DFT results

Within vdW-DF-C09, a neutral Ta-on-Mo antisite in TaMoTe4 (#187) (24-atom supercell, elemental reference states) (remark: doubtful: it includes the strain energy of another functional's geometry) is found to have a formation energy of -0.3 eV.
Within r2SCAN, the (100) face of Pd2GeSi (#4) (14.8 Å thick film) is found to have a work function φ of 4.6 eV.
Experimentally, bulk Ga2O3 (β, C2/m) has an optical gap of 4.7 eV (single crystal, (100) face, UV transmission). Within r2SCAN, the (100) surface of β-Ga2O3 (C2/m) (12.1 Å film) is found to have a calculated band gap E_g of 2.6 eV.
The (100) face of ScIn2N3 (#36) (10.7 Å thick film) was studied in PBE, where its calculated band gap E_g equals 1.1 eV.